Computed values

tetragonal Co<sub>3</sub>TiSe<sub>4</sub> (P-4, No. 81) by DFT (r2SCAN) -> largest local moment 2.18 μB, magnetisation μ<sub>0M</sub> 0.00 T
Mo2RuB2 (P4/mbm) by DFT (r2SCAN) -> largest local moment 0.73 μB, magnetisation μ<sub>0M</sub> 0.27 T, magnitude of the spin polarization at the Fermi level 21 %, lowest energy among non-FM spin configurations, referenced to FM 18 meV per magnetic atom
trigonal Li<sub>2</sub>TcBr<sub>6</sub> (P312, No. 149) by r2SCAN+rVV10 -> largest local moment 2.15 μB, magnetisation μ<sub>0M</sub> 0.00 T, lowest energy among non-FM spin configurations, referenced to FM -18 meV per magnetic atom
Cr4BeGaSi2 (I4/mcm) by DFT (r2SCAN) -> largest local moment 2.20 μB, magnetisation μ<sub>0M</sub> 0.00 T, magnitude of the spin polarization at the Fermi level 0.0 %, lowest energy among non-FM spin configurations, referenced to FM -110.2 meV per magnetic atom
KGdPd6 (P4/mmm) by DFT (r2SCAN) -> largest local moment 7.00 μB, magnetisation μ<sub>0M</sub> 0.00 T, magnitude of the spin polarization at the Fermi level 0.0 %, lowest energy among non-FM spin configurations, referenced to FM 0.0 meV per magnetic atom
monoclinic Na<sub>11</sub>Zr<sub>8</sub>Ti<sub>2</sub>S<sub>24</sub> (C2/m, No. 12) by DFT-PBEsol (remark: the magnetic order is undecided) -> largest local moment 0.55 μB, magnetisation μ<sub>0M</sub> 0.03 T, magnitude of the spin polarization at the Fermi level 59 %
rhombohedral AgCr<sub>2</sub>Se<sub>3</sub>Br (R-3m, No. 166) by DFT-PBE -> largest local moment 2.90 μB, magnetisation μ<sub>0M</sub> 0.44 T, magnitude of the spin polarization at the Fermi level 98 %, lowest energy among non-FM spin configurations, referenced to FM 22 meV per magnetic atom
rhombohedral Cr<sub>3</sub>Si<sub>11</sub>O<sub>16</sub>Se<sub>9</sub> (R-3m, No. 166) by r2SCAN+rVV10 -> largest local moment 2.89 μB, magnetisation μ<sub>0M</sub> 0.00 T, lowest energy among non-FM spin configurations, referenced to FM -27 meV per magnetic atom
trigonal Rb<sub>2</sub>TiVCl<sub>6</sub> (P-3m1, No. 164) by r2SCAN+U -> largest local moment 2.47 μB, magnetisation μ<sub>0M</sub> 0.00 T, lowest energy among non-FM spin configurations, referenced to FM -1 meV per magnetic atom
triclinic Li<sub>4</sub>Cr<sub>2</sub>RuO<sub>7</sub> (P1, No. 1) by r2SCAN+rVV10 -> largest local moment 2.32 μB, magnetisation μ<sub>0M</sub> 0.39 T
orthorhombic LiFeSnO<sub>4</sub> (Pmc2<sub>1</sub>, No. 26) by r2SCAN+U -> largest local moment 3.98 μB, magnetisation μ<sub>0M</sub> 0.00 T, lowest energy among non-FM spin configurations, referenced to FM -11 meV per magnetic atom
orthorhombic Co<sub>2</sub>InSe<sub>4</sub> (Pmn2<sub>1</sub>, No. 31) by DFT (r2SCAN) -> largest local moment 2.21 μB, magnetisation μ<sub>0M</sub> 0.00 T, magnitude of the spin polarization at the Fermi level 0.0 %, lowest energy among non-FM spin configurations, referenced to FM -93 meV per magnetic atom